Task: estimate the GGA-PBE result for TiMoW₂Fe₈ (space group P3m1) (remark: doubtful: it includes the strain energy of another functional's geometry).
Answer: excess enthalpy over a mechanical mixture of P3m1 TiMo₃Fe₈ and P3m1 TiW₃Fe₈ -0.751 meV/atom